According to ωB97M(2)//PBE0-D3(BJ), the gas-phase reaction MoO2F2 + H2 → MoO2HF + HF (remark: not checked against measurements) has a ΔH_rxn at 298 K of 116.3 kJ mol⁻¹.